{"formula": "aluminum nitride", "case": "(Sc_Al + S_N) complex, charge 0, spin 1/2, about Cs symmetry, nucleus: Al with 4 N at 1.85 to 1.95 Å, 2.81 Å from the atom with the most spin", "xc": "DD-PBE0 on HSE06 geometries", "remark": "rough, as it's sensitive to the k-mesh; the isotropic part lacks core polarization", "²⁷Al isotropic hyperfine coupling constant [MHz]": 6.95, "b(²⁷Al) = (A∥ − A_iso)/2 [MHz]": 0.59}